First-principles data

hexagonal BN, substitutional oxygen on the nitrogen site neighboring substitutional oxygen on the nitrogen site, at the measured lattice, charge -1, C1 symmetry, atom: the defect's O with the shorter distance to its nearest B, with 2 B as neighbours by r²SCAN → bond angle B-O-B 125 degrees
Ni in the Σ = 5 (310) symmetric tilt boundary of fcc Al, tilt axis [001], solute concentration per unit boundary area: 0.99 nm⁻² by RPBE (remark: the same calculation in r2SCAN missed its lab check) → segregation energy from its most stable site in bulk Al (negative if bound) (most stable site) -0.81 eV
diffusion of the interstitial Al along the Σ13 (510)[001] symmetric tilt grain boundary in rock-salt TiN by RPBE (remark: not checked against measurements; a path might leave an antisite behind) → migration barrier (along [1-50]) 6.78 eV, migration barrier in the easiest direction minus the bulk's -1.23 eV, migration barrier in the easiest direction minus the bulk's, plus the segregation energy -8.75 eV
gaseous SbEt2, name: diethylantimony by binary-encounter-Bethe (BEB) theory on G0W0 levels//ωB97X-D3(BJ) (remark: not checked against measurements) → electron-impact ionization rate coefficient (Maxwellian electrons, kT = 2 eV) 1e-15 m³/s, electron-impact ionization rate coefficient (Maxwellian electrons, kT = 3 eV) 6e-15 m³/s, electron-impact ionization rate coefficient (Maxwellian electrons, kT = 5 eV) 3.2e-14 m³/s, electron-impact ionization rate coefficient (Maxwellian electrons, kT = 10 eV) 1.4e-13 m³/s
AlN, substitutional lithium on the aluminum site neighboring substitutional hafnium on the aluminum site, charge +1, spin 1, about Cs symmetry, nucleus: Hf with 5 N at 1.99 to 2.82 Å, part of the defect, 4.43 Å from the atom with the most spin by HSE06 (remark: the isotropic part lacks core polarization) → principal ¹⁷⁷Hf hyperfine value (smallest in size) -0.46 MHz, principal ¹⁷⁷Hf hyperfine value (middle in size) -0.61 MHz, principal ¹⁷⁷Hf hyperfine value (largest in size) 0.94 MHz
fluorinated α-Al2O3(0001), with 10.2 F per nm², ligand transfer F* + Sn(acac)2 → acac* + SnF(acac), which hands acac to a top Al atom (originally bonded to 2 O and 2 F), 1.37 nm² cell by ωB97M-V//r2SCAN+rVV10 (remark: r2SCAN+rVV10 missed its lab check on barriers; a lower path may exist; a more strongly bound state lies off this path; the saddle covers only part of the step; the saddle may be that of another motion; the starting site has a lower form) → overall barrier (largest rise from any state to a later one, desorption included) 1.07 eV
(33-62) twin-plane boundary in WC-type WC by PBEsol + Landauer transport (remark: the same calculation in r2SCAN missed its lab check on pure metals' clean boundaries) → specific resistance 11.2 fΩ m², mean electron reflection probability 77.4 %, Landauer conductance per area 0.06919 ×10¹⁵ S/m²
V_Si near the interface of HfO2/SiO2 on Si(001), 1.7 Å inside the Si at interface 1, the upper (001) face against SiO2, a site bonded to 4 Si, Fermi level at Si VBM, with Si as reservoir by HSE06 (remark: one site in one model; a nearby site is lower; a lower state of another sort isn't counted; the defect moves or rebonds away from this site; includes a wider rearrangement of the stack; not checked against measurements) → formation energy (charge +1) 3.14 eV
the reaction Al(N(CH3)2)(Cp)* → Al(N(CH3)2)* + (Cp)* on Al-terminated NiAl(100) by harmonic transition-state theory on r2SCAN+rVV10//rev-vdW-DF2 (remark: the same calculation in rev-vdW-DF2 missed its lab check on barriers; the saddle is mainly another motion than the bond's breaking) → log10 of the backward rate constant in s⁻¹ (300 °C, per site at unit coverages) -0.6
the reaction Mo(N(CH3)2)4(g) + 16 H2O(g) → Mo(s) + 8 CO2(g) + 28 H2(g) + 2 N2(g) by CCSD(T) with measured sublimation enthalpies → reaction enthalpy at 298 K 6.67 eV
SiH2I2 adsorbed on Co/Si-terminated CoSi(100) precovered with 3.4 CO per nm², 1.17 nm² cell by r2SCAN+rVV10//rev-vdW-DF2 (remark: the same calculation in rev-vdW-DF2 missed its lab check on clean surfaces; an adsorbed state may be short-lived; the slab's lower magnetic state isn't used) → adsorption energy (negative if bound) -2.61 eV
bare (0001) face of beta-Si3N4, F atom (in BF2; bonded to B) of reacted BF3 (split into BF2 (on N and Si) and F (on Si)), θ = 0.67 nm⁻² by HSE06 ΔSCF on r2SCAN+rVV10 geometries (remark: its lab check passed, but had no case like this; the surface is metastable, as it has a lower form; other products may be lower) → core-level F 1s binding energy (from the vacuum level of the adsorbate-free surface, calibrated to one measured line) 693.74 eV
amorphous indium-zinc oxide (1:3 In:Zn), O atom (bonded to 2 In and 2 Zn; 3.52 Å from the defect) at interstitial H (charge +1; as a hydroxyl; nearest metals Zn at 2.2 Å, Zn at 2.5 Å, In at 2.7 Å, In at 2.8 Å and Zn at 2.8 Å) by LAK on r2SCAN geometries (remark: such values missed their lab check; a learned potential made the glass) → quadrupole coupling C_Q of ¹⁷O -3.75 MHz
the reaction CH3CH2OH* + O* → CH3CH2O* + OH* on Ru(0001) precovered with 9.8 O per nm², 1.02 nm² cell by r2SCAN+rVV10//rev-vdW-DF2 (remark: the same calculation in rev-vdW-DF2 missed its lab check on clean surfaces' barriers; a lower minimum lies just before the saddle) → activation barrier from the separately adsorbed reactants 0.32 eV
HfO4Zr (space group Cmmm, no. 65), silver interstitial defect, atoms exchanged with reservoirs of the pure elements by rev-vdW-DF2 with HSE06 band edges (remark: a lower state may be missing; not checked against measurements) → formation energy with Fermi level in mid gap 3.54 eV, most stable charge with Fermi level in mid gap 1 e
amorphous HfO2 with 6.7 F per nm², N atom (bonded to 3 Si, and to Hf of the surface) of intact adsorbed trisilylamine, coverage 0.84 per nm² by PBEsol ΔSCF on r2SCAN+rVV10 geometries (remark: its lab check passed, but had no case like this; one small patch, and a learned potential made the glass; the surface is metastable, as it has a lower form) → core-level N 1s binding energy (from the vacuum level of the adsorbate-free surface, calibrated to one measured line) 404.54 eV
gas-phase addition step Mo((CH3)3CN)2(N(CH3)2)2 + N2H4 → Mo((CH3)3CNH)((CH3)3CN)(N(CH3)2)2(NH2NH) by ωB97M-V//ωB97X-D3(BJ) → Eckart tunneling factor at the highest transition state (100 °C) 7.5, Eckart tunneling factor at the highest transition state (200 °C) 3.1, Eckart tunneling factor at the highest transition state (300 °C) 2.1, Eckart tunneling factor at the highest transition state (400 °C) 1.7
AlAs, hydrogen interstitial defect neighboring the aluminum vacancy, defect charge -2, point group C3v by PBEsol at r2SCAN's lattice → bond length H-As (at the defect, 64-site cell, one k-point) 1.539 Å
SiH3SiH2 adsorbed on Si-terminated Mo3Si(110) precovered with 5.9 O per nm², 1.35 nm² cell by rev-vdW-DF2 (remark: the layer rearranges into a higher form than its reference, and a lower one may exist; an adsorbate has partly split) → shortest bond from adsorbate Si to surface Si 2.32 Å, shortest bond from adsorbate Si to surface Mo 2.49 Å, shortest bond from adsorbate H to surface Mo 1.82 Å, longest Si-H bond length within the adsorbate 1.74 Å, Si-Si bond length within the adsorbate 2.67 Å
Al(CH3) on Al(CH3)-precovered (5.9 nm⁻²) Al/Rh-terminated RhAl(110), slab cell with a surface area of 1.01 nm² by RPBE//rev-vdW-DF2 (remark: the same calculation in rev-vdW-DF2 missed its lab check on clean surfaces) → formation energy (against Al(s), CH4(g) and H2(g)) 0.78 eV, change in adsorption energy from the clean surface (positive if weaker) 1.42 eV
bare rutile TiO2(110), etch step NF3(g) → 2 F (each on 1 Ti) + NF (on 1 O), with the surface's Ti-O parted (NF3 breaking its N-F bond), 1.15 nm² cell by transition-state theory on HSE06-D3(BJ)//r2SCAN+rVV10 (remark: not checked against measurements; sensitive to the slab's thickness) → log10 of the rate of crossing the barrier in s⁻¹ (from the gas at 1 Torr, per free site, 25 °C) -9.5, log10 of the rate of crossing the barrier in s⁻¹ (from the gas at 1 Torr, per free site, 250 °C) -4.7, log10 of the rate of crossing the barrier in s⁻¹ (from the gas at 1 Torr, per free site, 600 °C) -1.9, log10 of the rate constant of crossing the barrier in s⁻¹ (from the adsorbed state, 25 °C) -4.1, log10 of the rate constant of crossing the barrier in s⁻¹ (from the adsorbed state, 250 °C) 3.0, log10 of the rate constant of crossing the barrier in s⁻¹ (from the adsorbed state, 600 °C) 6.9
amorphous-phase HfAl2O5, reaction Hf-O + NH3 → Hf-NH2 + H-O of one molecule with one Hf-O bond, single representative site, r(Hf–O) = 2 Å, 7 O on the attacked Hf, 1 Al + 2 Hf on the leaving O, angles to the bond 103°/121° by r2SCAN+rVV10 (remark: barely checked against measurements; a learned potential made the glass; other bonds change too; probably about 0.2 eV too low, to judge by coupled cluster on molecules; the search is unsure in glasses with a metal; the attacked bond doesn't fully break) → transition-state energy (relative to the free gas and the empty glass) 2.40 eV, activation barrier (from the molecule's lowest state beside the bond) 1.76 eV
rutile TiO2 with 1 In for Ti and 1 interstitial Li in 16 formula units, lowest arrangement found, stress-free, space group P1, the ideal rutile cell's axes a ≤ b, single domain at 0 K and fixed strain by PBEsol (remark: the same calculation in r2SCAN+rVV10 missed its lab check; the rutile cell can't hold a distortion that may lower it; undoped rutile TiO2 comes out much too soft) → mean static permittivity 175, static permittivity along a 150, static permittivity along b 156, static permittivity along c 217
rhombohedral MoS2, substitutional erbium on the molybdenum site by HSE06 + a hydrogenic model with r2SCAN's band mass (remark: the carriers may be the host's own; not checked against measurements; 4f levels left out) → transition level above valence band (0/-1) 0.08 eV, transition level below conduction band (0/-1) 1.21 eV